DFT results

When T2-MgAl2C2 [P-3m1] is calculated with HSEsol, the net spin moment is 0.00 μB/atom.
When chalcopyrite silver aluminum ditelluride is calculated with r2SCAN, the net spin moment is 0.00 μB/atom.
We ran r2SCAN on InPd₄Sc₃ [No. 229] and found that its net spin moment is 0.00 μB/atom.
We ran r2SCAN on Nb₆Zr₆C₁₁ [No. 12] and found that its net spin moment is 0.00 μB/atom.
We ran r2SCAN+rVV10 on cobalt mercury tetraselenocyanate [No. 82] (remark: the magnetic order is undecided) and found that its net spin moment is 0.21 μB/atom.
When Tc₂Ge [No. 139] is calculated with r2SCAN, the net spin moment is 0.00 μB/atom.
We ran r2SCANh on ZrTe₇Se₈O₃₂ [No. 1] and found that its net spin moment is 0.00 μB/atom.
We ran r2SCAN on CuSi₂₆C₂₇ [No. 216] and found that its net spin moment is 0.00 μB/atom.
When Ba2S3 [I41md] is calculated with r2SCAN+rVV10, the net spin moment is 0.00 μB/atom.
When HfPt₂Ge [No. 63] is calculated with r2SCAN, the net spin moment is 0.00 μB/atom.
When Sc6GaS4 [Cmcm] is calculated with r2SCAN+rVV10, the net spin moment is 0.00 μB/atom.
We ran r2SCAN+rVV10 on SnAg₃Li₃ [No. 176] and found that its net spin moment is 0.00 μB/atom.
When Pd₇Ti₃ [No. 123] is calculated with r2SCAN, the net spin moment is 0.00 μB/atom.
When Al₄Co₅Fe [No. 166] is calculated with r2SCAN, the net spin moment is 0.00 μB/atom.
When RhNi₃Ge₈ [No. 221] is calculated with r2SCAN, the net spin moment is 0.00 μB/atom.
When Cd₂Y₁₃ [No. 2] is calculated with r2SCAN+rVV10 (remark: the magnetic order is undecided), the net spin moment is 0.00 μB/atom.
We ran r2SCAN+U on K2V3O8 [P4bm] (remark: the magnetic order is undecided) and found that its net spin moment is 0.08 μB/atom.
We ran r2SCAN on AuNiHf [No. 107] and found that its net spin moment is 0.00 μB/atom.
When Ag2PbO2 [C2/c] is calculated with HSE06, the net spin moment is 0.00 μB/atom.
When AlTc₃Y₂ [No. 166] is calculated with r2SCAN, the net spin moment is 0.00 μB/atom.
When Co₂Sr₂I [No. 194] is calculated with r2SCAN (remark: the magnetic order is undecided), the net spin moment is 0.00 μB/atom.
We ran r2SCAN on Pt₆Ni₅Ge [No. 71] and found that its net spin moment is 0.49 μB/atom.
When ZnMgTeS [No. 156] is calculated with r2SCAN+rVV10, the net spin moment is 0.00 μB/atom.
We ran r2SCAN+U on V₄Si₄O₁₃ [No. 2] and found that its net spin moment is 0.00 μB/atom.